Formula & Space group & Case & Functional & Remark & Result \\
\hline
Ag$_9$Cu & #12 & - & MS-PBEl & - & DOS near E$_F$ (about ±0.2 eV) 0.250 states/eV per atom \\
NbTa3Co7Cu & P3m1 & - & DFT-PBEsol & - & DOS near E$_F$ (about ±0.4 eV) 1.346 states/eV per atom; near-E$_F$ spin polarization -7.93 %; largest atomic spin magnetic moment 0.764 μB \\
FePt$_5$ & #12 & - & DFT-r2SCAN & doubtful: it includes the strain energy of another functional's geometry & ΔH$_f$ -0.18 eV atom⁻¹ \\
RuAg$_3$Co$_2$ & #156 & - & mTASK & - & net magnetization 0.90 Bohr magnetons per atom \\
SrMgZnF6 & P312 & -1% biaxial strain in the (0001) plane & DFT-PBEsol & - & energy difference ΔE with respect to the unstrained lattice 1.068 meV/atom; mean in-plane stress σ$_∥$ (positive = tensile) -1.069 GPa \\
CoCuO4 & I41md & at 12 GPa & DFT-r2SCAN & - & net magnetization 0.32 Bohr magnetons per atom \\
Sc$_5$Sb$_3$S & #193 & - & DFT-r2SCAN & - & ΔH$_f$ -1.28 eV atom⁻¹ \\
V6AgSe8 & R-3 & - & rMS-RPBEl & - & volume 19.4 Å^3/atom \\
ordered V$_3$Sn$_{0.5}$Si$_{0.25}$Ge$_{0.25}$ & #202 & - & DFT-PBEsol & - & DOS near E$_F$ (about ±0.4 eV) 1.240 states/eV per atom \\
Hf$_5$Ni$_3$ & #123 & cell parameters taken from Ti$_5$Ni$_3$ & DFT-r2SCAN & - & DOS near E$_F$ (about ±0.2 eV) 0.753 states/eV per atom \\
Pd3Co2AgIn2 & R3m & - & SevenNet-0 (machine-learned potential) & - & softest optical mode frequency at q = 0 (negative if unstable) 17.90 cm⁻¹ \\
MgCdGe & #216 & +1.5% uniaxial strain parallel to [111] & DFT-PBEsol & - & volume 21.9 Å^3/atom \\
hexagonal perovskite barium nickel trioxide & - & - & M06-SX & - & calculated minimum vertical band gap 3.807 eV \\
SnF$_4$ & #15 & under an applied pressure of 4 GPa & HSE06+D3 & - & calculated E$_{gap}$ 5.56 eV \\
YbAsO$_4$ & #141 & -3% uniaxial strain parallel to [001] & DFT-HSE06 & - & average transverse strain 1.007 % \\
Y$_6$In$_3$O$_2$ & #139 & - & SevenNet-l3i5 (machine-learned potential) & - & volume 25.4 Å^3/atom \\
K$_2$LiScBr$_6$ & #87 & - & PET-OMat-S (machine-learned potential) & - & volume 30.7 Å^3/atom \\
ordered Sr$_{0.8}$Ca$_{0.2}$S & #139 & - & DD-PBE0 & - & calculated E$_{gap}$ 3.82 eV \\
BaPdNiAl5 & Imm2 & - & PET-OMat-S (machine-learned potential) & without LO-TO splitting & ω$_{max}$(Γ) 409 cm⁻¹ \\
MoIrCo5Al & Amm2 & -1% biaxial strain in the (100) plane & GAM & - & volume 11.7 Å^3/atom \\
RuNi$_2$Si$_4$ & #166 & - & DFT-r2SCAN & - & DOS near E$_F$ (about ±0.2 eV) 0.422 states/eV per atom \\
SnPtNi$_6$ & #123 & - & MACE-MPA-0 (machine-learned potential) & - & bulk modulus K 188 GPa \\
Na$_2$ZnSiTe$_4$ & #82 & - & vdW-DF-C09 & doubtful: it relaxed to a cell whose proportions differ from the given one's by over 8% & electron band mass 1.07 m0 \\
SnPd4U & F-43m, cubic & - & MACE-MPA-0 (machine-learned potential) & - & volume 18.5 Å^3/atom \\
MgTaRu$_2$ & #225 & - & vdW-DF3-opt2 & - & bulk modulus K 209 GPa \\
MnCu4Al5 & P4/mmm & - & DFT (LDA) & doubtful & near-E$_F$ spin polarization -35.63 % \\
AuSn$_2$Sb$_3$ & #9 & - & DFT-PBEsol & - & ΔH$_f$ 0.03 eV atom⁻¹ \\
ordered In$_{0.75}$Ga$_{0.25}$Te$_{0.25}$Se$_{0.75}$ & #6 & Pm atomic arrangement with 28% mixed pairs & PET-OMAD-S+D3(BJ) (machine-learned potential) & - & volume 27.6 Å^3/atom \\
NdGeSi & Cmcm & - & v2-sregTM & - & DOS near E$_F$ (about ±0.2 eV) 0.710 states/eV per atom; near-E$_F$ spin polarization -2.78 %; largest atomic spin magnetic moment 2.862 μB \\
SrCu$_4$Sn$_2$ & #140 & - & DFT-r2SCAN & - & bulk modulus K 84 GPa \\
PbMgS$_2$ & #59 & cell parameters taken from BaMgS$_2$ & LDA (VWN) & - & calculated minimum vertical band gap 1.772 eV \\
scheelite-type YVO4 & I41/a & +2.4% biaxial strain in the (100) plane, other dimensions held & DFT-r2SCAN & - & orientationally averaged effective hole mass (harmonic average) 2.400 m0; mean in-plane stress σ$_∥$ (positive = tensile) 7.306 GPa \\